{"compound": "amorphous Ga2O3", "system": "Ga atom (bonded to 4 O; 2.88 Å from the defect) at interstitial H (charge +1; as a hydroxyl; nearest metals Ga at 2.3 Å, Ga at 2.4 Å, Ga at 2.4 Å, Ga at 2.5 Å and Ga at 2.9 Å)", "method": "LAK on r2SCAN geometries", "remark": "such values missed their lab check; a learned potential made the glass", "gallium-71 quadrupolar coupling C_Q [MHz]": 18.3}
{"compound": "rhombohedral AlLaO₃", "space_group": "R-3c, rhombohedral", "system": "complex formed by a La monovacancy and N replacing O (V_La–N_O), in its lowest form at each charge", "method": "HSE06", "remark": "rough, as the host's stress is far from linear; the supercell may bias an open shell's anisotropy; it may have changed its form; not checked against measurements", "change in defect formation energy at -2% biaxial strain in the (001) plane for charge state -3, with the Fermi level at the VBM [meV]": 21}
{"compound": "surface-fluorinated rutile-type SnO₂(110) with an areal F density of 9.3 nm⁻²", "system": "reaction Sn(SCH3)2* + 2 F* → Sn vacancy + SnF2(SCH3)2(g) at a top Sn atom (originally bonded to 5 O and 1 F), 1.29 nm² cell", "method": "rev-vdW-DF2//r2SCAN+rVV10", "remark": "not checked against measurements; a state may be metastable; sensitive to the slab's thickness", "desorption energy (E_des) of the etch product [eV]": 2.75}
{"compound": "amorphous Al3O3N", "system": "reaction Al-O + HCl → Al-Cl + H-O of one molecule with one Al-O bond, at one 1.72 Å bond picked as typical, with the attacked Al bonded to 3 O and 1 N, and the leaving O to 3 Al at angles of 109° and 144° to the bond", "method": "rev-vdW-DF2 on r2SCAN+rVV10 geometries", "remark": "the same calculation in r2SCAN+rVV10 missed its lab check on reaction energies; a learned potential made the glass; other bonds change too; the search is unsure in glasses with a metal; the molecule falls apart with no barrier; the attacked bond doesn't fully break", "reaction energy ΔE referenced to the isolated molecule and the bare glass, negative if favorable [eV]": 2.82}
{"compound": "amorphous InGaZnO4 with 6.9 OH per nm²", "system": "band of the bend of OH bonded to two Zn (mixed with the bend of OH bonded to Ga; bend of OH bonded to Al and In; the higher in wavenumber of 2 such; one mode per cell) at the reacting site before the step O-H* + O-AlCl2* → (O)2AlCl* + HCl (earlier: AlCl3 monomer binds at O-H and loses Cl as HCl), 1.2 nm² cell", "method": "PBEsol", "remark": "not checked against measurements; one small patch, and a learned potential made the glass; other bonds also changed, which the equation doesn't show; rough, from few k-points", "IIR per cell (in-plane, x + y) [km/mol]": 310}
{"compound": "hydrogen-covered germanium (111) surface", "system": "reaction SnCl2(g) + H* → SnHCl2* (insertion in a surface bond) at a surface Ge atom, 1.25 nm² cell", "method": "HSE06-D3(BJ)//r2SCAN+rVV10 with a ωB97M-V cluster correction", "remark": "not checked against measurements", "adsorption energy before reaction (negative if bound) [eV]": -0.59, "energy of the product relative to the separated reactants [eV]": -0.76}
{"compound": "bare Cu(100)", "system": "ordered monolayer of the thiol C6H5F9S (R-SH → RS* + ½ H2, R = 1H,1H,2H,2H-perfluorohexyl), 3.16 molecules per nm², 1 per cell", "method": "r2SCAN+rVV10 on rev-vdW-DF2 geometries", "remark": "this kind of calculation missed its lab check; without the metal adatoms that real thiolates bind; such changes were mostly too negative", "Φ_coated − Φ_uncoated [eV]": 0.07}
{"compound": "C", "space_group": "Fd-3m", "system": "Be on C's site next to a vacancy of C, charge -1, spin 1/2, about Cs symmetry, nucleus: C with 4 C at 1.54 to 1.55 Å, 2.45 Å from the atom with the most spin", "method": "HSE06", "isotropic ¹³C hyperfine coupling constant [MHz]": 26.6, "¹³C anisotropic hyperfine parameter b (A∥ = a + 2b) [MHz]": 3.95, "N↑ − N↓ in the atom's Voronoi cell [electrons]": 0.030, "Ns↑ − Ns↓ in the atom's PAW sphere [electrons]": 0.004, "p contribution to the site's PAW-sphere spin magnetisation [electrons]": 0.019}
{"compound": "cleavage of the Si–Ge bond by HF in water for the SiF₃-GeH₃ cluster model of SiGe", "system": "3 further explicit waters, etchant at 1 mol/L, associative path", "method": "ωB97M-V/C-PCM//B3LYP-D4", "remark": "this method missed its lab check", "relative free energy of the product complex (PC) at 25 °C, with the sum of the isolated reactants set to zero [kJ/mol]": -80.4}
{"compound": "supported Mg_6 cluster on bare β-phase Mo₂N(001)", "system": "lowest form found, unreacted with the surface", "method": "RPBE", "remark": "the same calculation in r2SCAN+rVV10 missed its lab check; a larger cell may hold a lower, longer shape", "cluster binding energy per atom vs. separated adatoms on the surface (positive = bound) [eV]": 0.36, "E_detach (one atom to an isolated adatom) [eV]": 0.40, "excess energy per atom relative to the bulk metal [eV]": -0.18, "average binding energy per atom of the supported cluster, free-atom reference (positive = bound) [eV]": 1.52, "reaction energy for dissociation into adsorbed fragments of 4 and 2 atoms [eV]": 0.50, "reaction energy for dissociation into adsorbed fragments of 3 and 3 atoms [eV]": 0.67}
{"compound": "InSb:Be (F-43m, N_Be = 2.3×10²⁰ cm⁻³, 1.56% of In sites)", "system": "periodic array of neutral dopants, at the undoped r2SCAN+rVV10 lattice, no spin-orbit coupling", "method": "LAK on r2SCAN geometries", "remark": "the same calculation in HSE06 missed its lab check", "increase in the optical absorption threshold energy [eV]": 0.273, "optical effective mass of holes m*_opt [mₑ]": 0.376, "bare plasma energy [eV]": 0.910}
{"compound": "non-crystalline In-Zn oxide of metal composition In:Zn = 5:1", "system": "H atom (neighbours In at 1.89 Å (which has 5 O), In at 1.92 Å (5 O); nearest O at 2.37 and 2.51 Å) at an O vacancy with one H 3.6 Å away (charge 0; as H on metal; the missing O was bonded to 4 In; the metals nearest to the vacant site are In at 2.0 Å, In at 2.2 Å, In at 2.4 Å, In at 2.5 Å and In at 3.5 Å)", "method": "HSE06 on r2SCAN geometries", "remark": "a learned potential made the glass; it may ionize in a larger cell; this form is never the stable one in HSE06", "Ns↑ − Ns↓ in the atom's PAW sphere [electrons]": 0.004}
{"compound": "HF₂⁻-mediated Si–N bond breaking in the Si(OH)₃-NHSiH₃ cluster model of silicon nitride in water", "system": "2 further explicit waters, etchant at 1 mol/L, associative path", "method": "ωB97M-V/SMD//B3LYP-D4", "remark": "this method missed its lab check", "electronic energy of the exit-channel complex relative to the separated-reactant asymptote [kJ/mol]": -88.6}
{"compound": "monoclinic HfO₂", "system": "complex formed by Y replacing Hf and N replacing O (Y_Hf–N_O), charge +3, spin 1/2, on the O site with 3 Hf at a mean 2.08 Å, about C1 symmetry", "method": "r2SCAN on HSE06 geometries", "total hafnium spin population [electrons]": 0.02, "total nitrogen spin population [electrons]": 0.65, "total oxygen spin population [electrons]": 0.34, "total yttrium spin population [electrons]": 0.00}
{"compound": "isolated Ti atom on the clean (10-10) surface of wurtzite-phase ZnO", "method": "r2SCAN+rVV10", "remark": "this method missed its lab check on metal adatoms; one such structure, met by chance", "atomic adsorption energy with respect to the isolated atom, once incorporated into or reconstructing the surface [eV]": -7.216}
{"compound": "reaction Cu(hfac)(cod)* → Cu(cyclo[CH2CH2CHCHCH2CHCHCH])(hfac)* + H* on Al-terminated θ-CuAl2(001) precovered with 15.9 Al per nm²", "system": "1.83 nm² cell, cod: 1,5-cyclooctadiene, hfac: hexafluoroacetylacetonate", "method": "RPBE//rev-vdW-DF2", "remark": "the surface itself rearranges", "barrier height from the adsorbed reactant to the transition state [eV]": 1.82}